Computed values

Compound, Space group, System, Functional, Remark, Result
gas-phase conversion of BCl3 to BCl2OCH2CH3 via protonolysis by CH3CH2OH with release of HCl, -, -, ωB97M-V//ωB97X-D3(BJ), -, Eckart-barrier tunneling enhancement factor at the highest saddle point at 100 °C 2; Eckart-barrier tunneling enhancement factor at the highest saddle point at 200 °C 1.5; Eckart-barrier tunneling enhancement factor at the highest saddle point at 300 °C 1.3; Eckart-barrier tunneling enhancement factor at the highest saddle point at 400 °C 1.2
Ni(acac)2 adsorbed on Al-terminated Ni2Al3(10-11), -, acac: acetylacetonate, rev-vdW-DF2, -, longest nickel-oxygen bond length in the adsorbate 2.10 Å
(101) face of α-cristobalite (SiO2) bearing 4.9 single silanols (≡Si–OH) per square nanometre, -, "reaction O-GaMe2* + iPrOH → O-GaMe(OiPr)* + CH4 (co-reactant's ligand exchange; following O-H* + GaMe3 → O-GaMe2* + CH4; the grafted Ga is bonded to one O and one OH of the surface), lateral cell size 1.63 nm²", rev-vdW-DF2//r2SCAN+rVV10, not checked against measurements, "E_ads before reaction (negative = bound) -0.95 eV; reaction energy from separated reactants to separated products -0.89 eV; reaction energy at the best site found, after byproduct desorption and relative to the separated reactants -1.23 eV; net energy change for adsorption plus surface reaction, starting from separated reactants and excluding product desorption -0.86 eV; E_des of the gas-phase product -0.02 eV"
rock salt GaN with Mg on 6.25% of the cation sites and W on 2.08% of the cation sites, -, "stress-free, one quasi-random Ga44Mg3WN48 cell", HSE06 on r2SCAN+rVV10 geometries, this method missed its lab check, computed energy gap (counting any defect levels) 2.12 eV
diamond cubic Si, Fd-3m, "silicon–antimony complex (Si_i–Sb_Si), spin magnetic moments of 0 and 1 μB in charge states +1 and 0, respectively, metastable in charge state +1", HISS, it has rearranged away from the named sites, generalised configuration coordinate offset ΔQ between the +1 and 0 charge states 1.31 amu^½ Å; largest atomic displacement between the +1 and 0 charge states 0.09 Å
O interstitial near the SiO2–Si(110) interface, -, "0.9 Å into the amorphous SiO2 from interface 2, bonded to 2 Si at charge 0", r²SCAN, one site in one model; shallow levels aren't counted; the defect moves or rebonds away from this site, q for all E_F within the Si band gap 0.00 e
m-HfO2, -, "sulfur–calcium complex (S_O–Ca_Hf), charge +1, spin 1/2, on the O site with 3 Hf at a mean 2.08 Å, about C1 symmetry, nucleus: O with 1 S at 2.09 Å and 3 Hf at 2.15 to 2.20 Å, 2.09 Å from the atom with the most spin", PBEsol on HSE06 geometries, this charge is never the stable one, Fermi contact hyperfine coupling a_iso of ¹⁷O -40.6 MHz; electron–nuclear dipolar coupling constant T for ¹⁷O (A∥ = A_iso + 2T) -33.1 MHz; ¹⁷O quadrupolar coupling constant C_Q -3.96 MHz; atomic spin population (Voronoi partitioning) 0.209 electrons
antiparallel bilayer of H-WTe2 on HfS2 midway between AbC AcA and AbC BaB stacking, -, "anion positions in capital letters, lowest plane first, strained to remove the lattice mismatch", HSE06-D3(BJ) on r2SCAN+rVV10 geometries, "not checked against measurements; rough, as the gap is nearly or fully closed; sensitive to the layer spacing, which this method didn't relax", energy relative to AbC AcA stacking 45.23 meV per unit cell
cubic AlSb, -, "oxygen dopant on an antimony site, defect charge +1, O in a relaxed off-site position, scattering by free carriers excluded", PBEsol (partly with r2SCAN force constants) + T-matrix and Boltzmann transport, the same calculation in r2SCAN missed its lab check on dopants that give free carriers; the defect's scattering is probably a little low, critical defect concentration for a 10% drop in κ_L at room temperature 1.5e+18 cm^-3; critical defect concentration for a 50% drop in κ_L at room temperature 2.2e+19 cm^-3
wurtzite AlN, -, "hydrogen–zinc complex (H_i–Zn_Al), charge -1, spin 1/2, about Cs symmetry, nucleus: Zn with 4 N at 2.01 to 2.04 Å, part of the defect, 2.37 Å from the atom with the most spin", DD-PBE0 on HSE06 geometries, this charge is never the stable one, C_Q(⁶⁷Zn) -3.34 MHz; atomic spin population (Voronoi partitioning) 0.000 electrons
SiH2Cl2 adsorbed on Ru/Si-terminated CsCl-type RuSi(110) precovered with 7.2 Cl per nm², -, lateral cell area: 0.97 nm², optB88-vdW//rev-vdW-DF2, "a rough estimate, and no saddle", "molecular penetration barrier of the covering layer, gas-phase reference 0.17 eV"
"cyclo[C(CH3)(SiCl2)CHCHCHCH]* → cyclo[C(CH3)(SiCl)CHCHCHCH]* + Cl* step on ZrSi2(021) (Si termination, axes c < a < b)", -, -, harmonic transition-state theory on RPBE//rev-vdW-DF2, -, "log₁₀ of the forward rate constant k_f (s⁻¹) at 200 °C 6.1; log₁₀ of the forward rate constant k_f (s⁻¹) at 300 °C 7.2; log₁₀ of the forward rate constant k_f (s⁻¹) at 400 °C 7.9; log10 of the reverse rate coefficient in s⁻¹ per surface site at 300 °C, for unit coverages of the reacting species 1.4"
bare monoclinic ZrO2(001), -, "ordered monolayer of the carboxylic acid C19H38O2 (R-COOH → RCOO* + H*, R = octadecyl, H* on a surface anion), 3.73 molecules per nm², 1 per cell", r2SCAN+rVV10 on rev-vdW-DF2 geometries, this kind of calculation missed its lab check; such changes were mostly too negative; the surface may rebuild to a lower form; includes a rearrangement of the surface, "work function shift ΔΦ on coating (vacuum-level step, excluding band bending) -1.56 eV"
4H-SiC/SiO2 heterostructure formed on the polar faces, -, C atom (bonded to 1 H at 1.09 Å and 3 Si at 1.86 to 1.87 Å; bonded to the added H; 3.9 Å into the 4H-SiC from the interface at the Si face (0001) of 4H-SiC) at a Si vacancy with added 3 H (charge -1; 3.4 Å into the 4H-SiC from the interface at the Si face (0001) of 4H-SiC) in a stack, PBEsol ΔSCF on HSE06 geometries, atoms' shifts narrowly missed their lab check; one small model of the interface, "E_B(C 1s, with defect) − E_B(C 1s, same atom without defect) -0.48 eV; initial-state contribution to the C 1s core-level shift relative to the same atom without the defect -0.74 eV; final-state term of ΔE_B(C 1s) relative to the same atom in the defect-free model 0.26 eV"
a-InGaZnO (In:Ga:Zn = 1:1:2), -, "O atom (bonded to 1 Ga and 3 Zn; 2.78 Å from the defect) at interstitial H (charge -1; as H on metal; nearest metals Zn at 1.8 Å, Zn at 1.8 Å, Zn at 2.5 Å, Zn at 2.7 Å and In at 3.0 Å)", r²SCAN, such values missed their lab check; a learned potential made the glass; usually not the lowest form at this charge, oxygen-17 quadrupolar coupling C_Q -2.73 MHz; quadrupolar asymmetry 0.05
amorphous indium-zinc oxide (5:1 In:Zn), -, "O atom (bonded to 4 In; 2.52 Å from the defect) at an O vacancy holding one H (charge +1; as H on metal; the missing O was bonded to 3 In; nearest metals In at 1.9 Å, In at 2.0 Å, In at 2.1 Å, Zn at 3.5 Å and In at 3.5 Å)", LAK on r2SCAN geometries, "such values missed their lab check; a learned potential made the glass; the sign means little, as η is near 1", oxygen-17 quadrupolar coupling C_Q -2.11 MHz